Calculated properties

Task: estimate the r²SCAN result for Li2Cu4S3 [C2/m].
Answer: D_calc 4.39 g/cm3, E_hull (compound itself excluded from the hull) 28 meV per atom and cohesive energy 3.69 eV/atom

Task: estimate the rev-vdW-DF2 result for (NS2)8(AsF6)7(PF6) [C2/m].
Answer: D_calc 2.74 g/cm3 and E_hull (compound itself excluded from the hull) 63 meV per atom

Task: estimate the r²SCAN result for Ti4Fe [I4/m].
Answer: D_calc 5.29 g/cm3, E_hull (compound itself excluded from the hull) 42 meV per atom, cohesive energy 4.73 eV/atom and electronic DOS g(E_F) 1.12 per eV per atom

Q: What does PBEsol give for Zr2CSe MAX phase [P63/mmc]?
A: The D_calc is 7.11 g/cm3, the E_hull (compound itself excluded from the hull) is -122 meV per atom and the electronic DOS g(E_F) is 0.15 per eV per atom.

Q: What does r²SCAN give for ZrSi2 [Cmcm]?
A: The D_calc is 4.87 g/cm3, the cohesive energy is 5.67 eV/atom and the electronic DOS g(E_F) is 0.213 per eV per atom.
Measurements on it find a density of 4.88 g/cm³ (orthorhombic, theoretical density).

Task: estimate the r2SCAN+rVV10 result for La6WO12 [R-3].
Answer: D_calc 6.67 g/cm3, E_hull (compound itself excluded from the hull) -9 meV per atom and cohesive energy 7.11 eV/atom

Q: What does r2SCAN+rVV10 give for K3VSe4 [I-42m]?
A: The D_calc is 2.59 g/cm3, the E_hull (compound itself excluded from the hull) is 171 meV per atom and the cohesive energy is 3.40 eV/atom.

Q: What does rev-vdW-DF2 give for monoclinic terbium oxide hydroxide?
A: The D_calc is 7.10 g/cm3 and the E_hull (compound itself excluded from the hull) is 10 meV per atom.
As measured, it has a density of 6980 kg/m³, or 6.98 g/cm³ (monoclinic).